When Mo(110) with adsorbed MoO2 is calculated with RPBE//rev-vdW-DF2 (remark: the same calculation in rev-vdW-DF2 missed its lab check on binding energies; some starts fell apart, so it may be short-lived), the harmonic Gibbs free energy of adsorption at 10 Pa and 200 °C is -3.36 eV, the harmonic Gibbs free energy of adsorption at 10 Pa and 300 °C is -3.06 eV and the harmonic Gibbs free energy of adsorption at 10 Pa and 400 °C is -2.78 eV.

When AlI adsorbed on the Al/Sc-terminated Al3Sc(111) surface is calculated with r2SCAN+rVV10//rev-vdW-DF2 (remark: the same calculation in rev-vdW-DF2 missed its lab check on binding energies), the harmonic Gibbs free energy of adsorption at 10 Pa and 200 °C is -1.40 eV, the harmonic Gibbs free energy of adsorption at 10 Pa and 300 °C is -1.15 eV and the harmonic Gibbs free energy of adsorption at 10 Pa and 400 °C is -0.91 eV.

When H2O on tetragonal MoSi2(112) with Si termination is calculated with r2SCAN+rVV10//rev-vdW-DF2 (remark: the same calculation in rev-vdW-DF2 missed its lab check on binding energies), the harmonic Gibbs free energy of adsorption at 10 Pa and 200 °C is 0.52 eV, the harmonic Gibbs free energy of adsorption at 10 Pa and 300 °C is 0.73 eV and the harmonic Gibbs free energy of adsorption at 10 Pa and 400 °C is 0.94 eV.

We ran r2SCAN+rVV10//rev-vdW-DF2 on Rh(211) with adsorbed CH2CO (remark: the same calculation in rev-vdW-DF2 missed its lab check on binding energies; the slab's lower magnetic state isn't used) and found that its harmonic Gibbs free energy of adsorption at 10 Pa and 200 °C is -1.10 eV, its harmonic Gibbs free energy of adsorption at 10 Pa and 300 °C is -0.82 eV and its harmonic Gibbs free energy of adsorption at 10 Pa and 400 °C is -0.54 eV.

When C6H6 adsorbed on the N/Ti-terminated TiN(100) surface is calculated with r2SCAN+rVV10//rev-vdW-DF2 (remark: the same calculation in rev-vdW-DF2 missed its lab check on binding energies), the harmonic Gibbs free energy of adsorption at 10 Pa and 200 °C is 0.34 eV, the harmonic Gibbs free energy of adsorption at 10 Pa and 300 °C is 0.56 eV and the harmonic Gibbs free energy of adsorption at 10 Pa and 400 °C is 0.78 eV.

We ran optB88-vdW//rev-vdW-DF2 on SiH3I adsorbed on Si-terminated MnP-type RhSi(011) (axes b < a < c) (remark: the same calculation in rev-vdW-DF2 missed its lab check on binding energies; a pose with a barely broken bond is lower; some starts fell apart, so it may be short-lived) and found that its harmonic Gibbs free energy of adsorption at 10 Pa and 200 °C is 0.52 eV, its harmonic Gibbs free energy of adsorption at 10 Pa and 300 °C is 0.78 eV and its harmonic Gibbs free energy of adsorption at 10 Pa and 400 °C is 1.04 eV.

We ran rev-vdW-DF2 on CH3NH2 adsorbed on Ru(10-15) (remark: this method missed its lab check on binding energies) and found that its harmonic Gibbs free energy of adsorption at 10 Pa and 200 °C is -0.34 eV, its harmonic Gibbs free energy of adsorption at 10 Pa and 300 °C is -0.10 eV and its harmonic Gibbs free energy of adsorption at 10 Pa and 400 °C is 0.14 eV.

When Ti(N(CH3)2)3Cp adsorbed on Al-terminated Al3Ti(110) is calculated with r2SCAN+rVV10//rev-vdW-DF2 (remark: the same calculation in rev-vdW-DF2 missed its lab check on binding energies), the harmonic Gibbs free energy of adsorption at 10 Pa and 200 °C is 0.46 eV, the harmonic Gibbs free energy of adsorption at 10 Pa and 300 °C is 0.78 eV and the harmonic Gibbs free energy of adsorption at 10 Pa and 400 °C is 1.11 eV.